trigonal NbWS2Se2 [P3m1] by GFN1-xTB (tight binding) -> bulk modulus 56 GPa
trigonal MoNbS2Se2 [P3m1], constrained to the MoReS2Se2 lattice by PBE+D3(BJ) -> mean distance to the nearest neighbour 2.456 Å, mean distance from the Nb site to its 6 nearest neighbours 2.498 Å
body-centered cubic Ag by LDA -> density of states within about 0.2 eV of the Fermi level 0.271 states/eV per atom, mean Fermi velocity 13.96 10⁵ m/s
trigonal Mg4As2O9 [P-3], pressurized to 4 GPa by PBE -> change in volume -2.586 %